Relaxed structures from a DFT study of the etch step (*Ge)SiH(OH)2 + HF(g) → *GeH + SiHF(OH)2(g) (HF breaking the last Si-Ge back bond) on Ge(111), with one H on each top Ge atom

They can include metastable forms, forms that only their symmetry keeps from distorting, and reference structures, such as a clean host or a free molecule. Many lattices were held, and may come from another functional. Learned potentials proposed many of the starting structures, and made any amorphous part.

A slab (1 F, 54 Ge, 21 H, 2 O and 1 Si atoms), relaxed in r2SCAN+rVV10 with the first 27 atoms held:
79
Lattice="11.9997 0 0 -5.9999 10.3921 0 0 0 27.5" pbc="T T F"
H 0 0 6
H 4 0 6
H 8 0 6
H -2 3.464 6
H 2 3.464 6
H 6 3.464 6
H -4 6.928 6
H 0 6.928 6
H 4 6.928 6
Ge 0 0 7.541
Ge 4 0 7.541
Ge 8 0 7.541
Ge -2 3.464 7.541
Ge 2 3.464 7.541
Ge 6 3.464 7.541
Ge -4 6.928 7.541
Ge 0 6.928 7.541
Ge 4 6.928 7.541
Ge 0 2.309 8.358
Ge 4 2.309 8.358
Ge 8 2.309 8.358
Ge -2 5.773 8.358
Ge 2 5.773 8.358
Ge 6 5.773 8.358
Ge -4 9.237 8.358
Ge 0 9.237 8.358
Ge 4 9.237 8.358
Ge -0.001 2.311 10.793
Ge 4.006 2.312 10.791
Ge 7.997 2.312 10.794
Ge -2.002 5.771 10.794
Ge 2.001 5.775 10.795
Ge 6.001 5.776 10.799
Ge -4.004 9.232 10.797
Ge 0.002 9.237 10.795
Ge 3.999 9.234 10.8
Ge 2.006 1.155 11.592
Ge 6.003 1.152 11.614
Ge 9.998 1.154 11.607
Ge 0.001 4.62 11.611
Ge 4.003 4.619 11.612
Ge 8 4.618 11.621
Ge -1.998 8.081 11.606
Ge 2.001 8.082 11.622
Ge 5.997 8.082 11.639
Ge 2.031 1.169 14.027
Ge 9.978 1.164 14.05
Ge -1.996 8.078 14.046
Ge 6.006 1.158 14.058
Ge 0.004 4.618 14.054
Ge 4.011 4.639 14.052
Ge 7.995 4.612 14.067
Ge 2.017 8.071 14.066
Ge 5.985 8.06 14.095
Ge 0.012 0.021 14.763
Ge 2.013 3.47 14.831
Ge -3.988 6.923 14.847
Ge 0.004 6.928 14.844
Ge -1.991 10.384 14.833
Ge -1.994 3.467 14.85
Ge 5.996 3.462 14.858
Ge 3.991 6.923 14.932
Ge 1.997 10.38 14.853
H 0.038 0.155 16.336
H 8.01 0 16.4
H 2.001 3.432 16.379
H -1.982 3.453 16.4
H 5.999 3.451 16.405
H -3.953 6.925 16.399
H -0.003 6.923 16.394
H -2.011 10.384 16.384
Si 3.896 6.654 17.312
H 6.255 9.464 17.292
H 2.868 5.629 17.589
O 5.322 6.052 17.839
H 6.072 6.657 17.821
F 6.206 8.824 17.992
O 3.418 8.028 18.057
H 4.128 8.642 18.281

A slab (1 F, 54 Ge, 21 H, 2 O and 1 Si atoms), relaxed in r2SCAN+rVV10 with the first 27 atoms held:
79
Lattice="11.9997 0 0 -5.9999 10.3921 0 0 0 27.5" pbc="T T F"
H 0 0 6
H 4 0 6
H 8 0 6
H -2 3.464 6
H 2 3.464 6
H 6 3.464 6
H -4 6.928 6
H 0 6.928 6
H 4 6.928 6
Ge 0 0 7.541
Ge 4 0 7.541
Ge 8 0 7.541
Ge -2 3.464 7.541
Ge 2 3.464 7.541
Ge 6 3.464 7.541
Ge -4 6.928 7.541
Ge 0 6.928 7.541
Ge 4 6.928 7.541
Ge 0 2.309 8.358
Ge 4 2.309 8.358
Ge 8 2.309 8.358
Ge -2 5.773 8.358
Ge 2 5.773 8.358
Ge 6 5.773 8.358
Ge -4 9.237 8.358
Ge 0 9.237 8.358
Ge 4 9.237 8.358
Ge -0.001 2.309 10.793
Ge 3.999 2.309 10.793
Ge 8.001 2.309 10.793
Ge -2 5.773 10.793
Ge 2 5.773 10.793
Ge 6 5.779 10.799
Ge -4.007 9.234 10.798
Ge -0.002 9.239 10.791
Ge 4.007 9.233 10.799
Ge 2 1.153 11.609
Ge 6.001 1.154 11.608
Ge 10.002 1.152 11.611
Ge 0.001 4.618 11.611
Ge 4.002 4.617 11.608
Ge 8.001 4.618 11.61
Ge -2 8.083 11.607
Ge 2 8.083 11.604
Ge 6.002 8.081 11.649
Ge 6.003 1.151 14.049
Ge 4.001 4.616 14.049
Ge -1.997 8.082 14.048
Ge 1.999 8.081 14.043
Ge 1.999 1.153 14.051
Ge 10.005 1.151 14.053
Ge 0.004 4.616 14.055
Ge 8.005 4.616 14.052
Ge 6 8.082 14.105
Ge 4.002 -0.001 14.836
Ge -1.996 3.458 14.84
Ge 2.006 3.46 14.84
Ge 6.004 3.459 14.831
Ge -3.985 6.92 14.85
Ge 0.003 6.927 14.836
Ge 3.987 6.92 14.839
Ge 2.005 10.387 14.835
Ge 0.003 0.008 14.86
H 0.01 0.049 16.406
H 4.007 0 16.386
H 6.011 3.446 16.382
H -1.992 3.454 16.391
H 2.015 3.462 16.391
H -3.929 6.897 16.399
H 0.01 6.93 16.387
H 3.923 6.899 16.379
H 2.005 10.379 16.386
H 5.872 5.641 17.948
F 6.001 8.094 17.875
Si 5.655 6.828 18.78
O 4.106 6.848 19.248
H 7.521 7.06 20.026
O 6.582 6.889 20.117
H 3.884 7.307 20.061

A slab (1 F, 54 Ge, 21 H, 2 O and 1 Si atoms), relaxed in r2SCAN+rVV10 with the first 27 atoms held:
79
Lattice="11.9997 0 0 -5.9999 10.3921 0 0 0 27.5" pbc="T T F"
H 0 0 6
H 4 0 6
H 8 0 6
H -2 3.464 6
H 2 3.464 6
H 6 3.464 6
H -4 6.928 6
H 0 6.928 6
H 4 6.928 6
Ge 0 0 7.541
Ge 4 0 7.541
Ge 8 0 7.541
Ge -2 3.464 7.541
Ge 2 3.464 7.541
Ge 6 3.464 7.541
Ge -4 6.928 7.541
Ge 0 6.928 7.541
Ge 4 6.928 7.541
Ge 0 2.309 8.358
Ge 4 2.309 8.358
Ge 8 2.309 8.358
Ge -2 5.773 8.358
Ge 2 5.773 8.358
Ge 6 5.773 8.358
Ge -4 9.237 8.358
Ge 0 9.237 8.358
Ge 4 9.237 8.358
Ge 0.001 2.313 10.797
Ge 4.001 2.312 10.795
Ge 8.001 2.305 10.794
Ge -1.996 5.773 10.795
Ge 2.001 5.774 10.797
Ge 5.998 5.772 10.794
Ge -3.997 9.241 10.794
Ge -0.002 9.234 10.794
Ge 3.998 9.239 10.794
Ge 6 1.15 11.609
Ge 2.002 1.156 11.613
Ge 10.003 1.154 11.617
Ge 0.004 4.62 11.622
Ge 4.001 4.618 11.621
Ge 8.003 4.616 11.601
Ge -2.001 8.081 11.619
Ge 2 8.082 11.612
Ge 6.003 8.083 11.6
Ge 8.004 4.608 14.041
Ge 5.99 8.083 14.04
Ge 6.001 1.146 14.05
Ge 9.998 1.15 14.061
Ge 2.004 1.155 14.056
Ge 0.003 4.618 14.066
Ge 4.003 4.622 14.069
Ge -1.991 8.086 14.067
Ge 2.002 8.077 14.054
Ge -1.997 3.46 14.845
Ge 6.009 3.455 14.831
Ge 7.996 6.922 14.815
Ge -5.995 10.389 14.838
Ge 1.999 10.385 14.847
Ge 4.001 0.003 14.854
Ge 2.004 3.461 14.853
Ge 0.005 6.924 14.858
Ge 4.002 6.932 14.865
H 4.008 0.005 16.403
H 1.997 3.44 16.402
H 6.06 3.435 16.377
H 9.992 3.462 16.395
H 0.007 6.93 16.405
H 7.972 6.905 16.379
H -5.986 10.378 16.389
H 1.996 10.388 16.397
Si 4.037 6.964 17.245
H 6.232 6.281 17.342
O 5.383 6.123 17.775
H 4.049 8.352 17.76
O 2.757 6.208 17.904
H 2.835 5.248 18.006
H 4.865 4.587 18.141
F 4.266 3.857 18.262

A slab (1 F, 54 Ge, 21 H, 2 O and 1 Si atoms), relaxed in r2SCAN+rVV10 with the first 27 atoms held:
79
Lattice="11.9997 0 0 -5.9999 10.3921 0 0 0 27.5" pbc="T T F"
H 0 0 6
H 4 0 6
H 8 0 6
H -2 3.464 6
H 2 3.464 6
H 6 3.464 6
H -4 6.928 6
H 0 6.928 6
H 4 6.928 6
Ge 0 0 7.541
Ge 4 0 7.541
Ge 8 0 7.541
Ge -2 3.464 7.541
Ge 2 3.464 7.541
Ge 6 3.464 7.541
Ge -4 6.928 7.541
Ge 0 6.928 7.541
Ge 4 6.928 7.541
Ge 0 2.309 8.358
Ge 4 2.309 8.358
Ge 8 2.309 8.358
Ge -2 5.773 8.358
Ge 2 5.773 8.358
Ge 6 5.773 8.358
Ge -4 9.237 8.358
Ge 0 9.237 8.358
Ge 4 9.237 8.358
Ge 0.005 2.31 10.795
Ge 4.003 2.308 10.797
Ge 8 2.305 10.795
Ge -1.997 5.773 10.792
Ge 2.004 5.768 10.794
Ge 5.998 5.771 10.795
Ge -3.998 9.24 10.796
Ge -0.002 9.236 10.794
Ge 4.003 9.237 10.793
Ge 2.005 1.156 11.62
Ge 6.003 1.15 11.623
Ge 10.006 1.154 11.609
Ge 0.003 4.618 11.614
Ge 4.003 4.614 11.623
Ge 8.004 4.616 11.6
Ge -2.001 8.08 11.614
Ge 2.001 8.08 11.598
Ge 6.003 8.081 11.611
Ge 8.004 4.614 14.038
Ge 2.005 8.073 14.037
Ge 2.006 1.159 14.063
Ge 5.998 1.157 14.068
Ge 10.01 1.156 14.051
Ge 0.009 4.614 14.056
Ge 4.001 4.614 14.071
Ge -1.996 8.087 14.06
Ge 5.992 8.083 14.055
Ge 0.008 0 14.848
Ge -1.997 3.466 14.835
Ge 6.016 3.467 14.846
Ge 0.004 6.924 14.836
Ge 7.999 6.922 14.827
Ge 2.01 10.384 14.821
Ge 4.002 0 14.857
Ge 2.002 3.462 14.868
Ge 3.999 6.925 14.862
H 0.005 0.003 16.397
H 1.989 3.46 16.412
H 6.073 3.46 16.39
H 9.995 3.464 16.386
H 0.012 6.931 16.386
H 7.984 6.904 16.386
H -1.995 10.385 16.406
H 2.035 10.365 16.381
Si 3.892 6.95 17.239
H 3.715 9.202 17.417
H 5.972 6.156 17.719
H 2.629 6.346 17.719
O 4.151 8.452 17.835
O 5.047 5.969 17.913
F 4.182 3.505 18.129
H 4.561 4.37 18.109

A slab (1 F, 54 Ge, 21 H, 2 O and 1 Si atoms), relaxed in r2SCAN+rVV10 with the first 27 atoms held:
79
Lattice="11.9997 0 0 -5.9999 10.3921 0 0 0 27.5" pbc="T T F"
H 0 0 6
H 4 0 6
H 8 0 6
H -2 3.464 6
H 2 3.464 6
H 6 3.464 6
H -4 6.928 6
H 0 6.928 6
H 4 6.928 6
Ge 0 0 7.541
Ge 4 0 7.541
Ge 8 0 7.541
Ge -2 3.464 7.541
Ge 2 3.464 7.541
Ge 6 3.464 7.541
Ge -4 6.928 7.541
Ge 0 6.928 7.541
Ge 4 6.928 7.541
Ge 0 2.309 8.358
Ge 4 2.309 8.358
Ge 8 2.309 8.358
Ge -2 5.773 8.358
Ge 2 5.773 8.358
Ge 6 5.773 8.358
Ge -4 9.237 8.358
Ge 0 9.237 8.358
Ge 4 9.237 8.358
Ge 0.001 2.306 10.793
Ge 3.999 2.31 10.793
Ge 8.001 2.309 10.795
Ge -2.002 5.77 10.795
Ge 2.003 5.776 10.797
Ge 6.001 5.773 10.795
Ge -4.003 9.239 10.794
Ge 0.005 9.239 10.795
Ge 4 9.238 10.796
Ge 2.002 1.153 11.615
Ge 6 1.156 11.609
Ge 10.003 1.154 11.615
Ge 0.003 4.616 11.606
Ge 4.003 4.616 11.612
Ge 8 4.616 11.619
Ge -1.998 8.084 11.599
Ge 2.004 8.084 11.625
Ge 6 8.081 11.615
Ge 6.007 1.156 14.05
Ge 0.006 4.594 14.049
Ge -2.003 8.093 14.041
Ge 1.999 1.146 14.058
Ge 10.006 1.151 14.059
Ge 4.006 4.626 14.053
Ge 8 4.606 14.065
Ge 2.042 8.086 14.076
Ge 5.981 8.077 14.059
Ge 4.01 0.004 14.842
Ge 2.015 3.456 14.841
Ge -3.998 6.927 14.816
Ge 0.008 6.922 14.777
Ge 8.006 0.01 14.853
Ge -1.996 3.458 14.853
Ge 5.997 3.459 14.855
Ge 4.011 6.908 14.915
Ge 6.002 10.384 14.857
H 8.006 0.053 16.397
H 6 3.449 16.403
H -1.983 3.462 16.402
H 2.004 3.455 16.391
H -3.956 6.947 16.375
H -0.045 6.857 16.352
H -5.991 10.38 16.406
H -1.983 10.378 16.391
Si 4.061 6.888 17.307
H 0.51 7.917 17.309
H 6.324 6.836 17.437
H 3.11 5.876 17.828
O 5.541 6.41 17.803
O 3.716 8.384 17.858
F 0.883 8.521 17.93
H 2.778 8.601 17.961

A slab (1 F, 54 Ge, 21 H, 2 O and 1 Si atoms), relaxed in r2SCAN+rVV10 with the first 27 atoms held:
79
Lattice="11.9997 0 0 -5.9999 10.3921 0 0 0 27.5" pbc="T T F"
H 0 0 6
H 4 0 6
H 8 0 6
H -2 3.464 6
H 2 3.464 6
H 6 3.464 6
H -4 6.928 6
H 0 6.928 6
H 4 6.928 6
Ge 0 0 7.541
Ge 4 0 7.541
Ge 8 0 7.541
Ge -2 3.464 7.541
Ge 2 3.464 7.541
Ge 6 3.464 7.541
Ge -4 6.928 7.541
Ge 0 6.928 7.541
Ge 4 6.928 7.541
Ge 0 2.309 8.358
Ge 4 2.309 8.358
Ge 8 2.309 8.358
Ge -2 5.773 8.358
Ge 2 5.773 8.358
Ge 6 5.773 8.358
Ge -4 9.237 8.358
Ge 0 9.237 8.358
Ge 4 9.237 8.358
Ge 0.002 2.306 10.793
Ge 4.001 2.31 10.792
Ge 8.005 2.306 10.797
Ge -1.999 5.77 10.795
Ge 2.005 5.776 10.797
Ge 6.003 5.771 10.795
Ge -4.001 9.239 10.793
Ge 0.006 9.238 10.795
Ge 4.001 9.237 10.797
Ge 2.004 1.153 11.613
Ge 6.001 1.155 11.609
Ge 10.007 1.152 11.621
Ge 0.006 4.615 11.606
Ge 4.005 4.616 11.611
Ge 8.003 4.615 11.617
Ge -1.997 8.083 11.6
Ge 2.005 8.084 11.626
Ge 6.002 8.081 11.612
Ge 6.009 1.154 14.05
Ge 0.01 4.595 14.048
Ge -2.002 8.095 14.043
Ge 2.003 1.148 14.055
Ge 10.009 1.152 14.065
Ge 4.01 4.627 14.051
Ge 8.002 4.608 14.064
Ge 2.042 8.087 14.077
Ge 5.983 8.081 14.055
Ge 4.011 0.005 14.843
Ge 2.019 3.457 14.838
Ge -3.999 6.929 14.818
Ge 0.008 6.921 14.779
Ge 8.008 0.01 14.855
Ge -1.993 3.461 14.851
Ge 5.999 3.458 14.851
Ge 4.015 6.909 14.908
Ge -5.993 10.387 14.856
H 8.001 0.058 16.399
H -1.983 3.466 16.401
H 2.009 3.456 16.388
H 6 3.453 16.399
H -3.963 6.947 16.378
H -0.043 6.857 16.354
H -5.978 10.383 16.405
H -1.987 10.379 16.392
Si 4.066 6.927 17.299
H 0.523 7.923 17.32
H 6.325 6.812 17.406
H 3.093 5.948 17.84
O 5.536 6.443 17.815
O 3.732 8.443 17.801
F 0.894 8.529 17.937
H 2.797 8.651 17.942
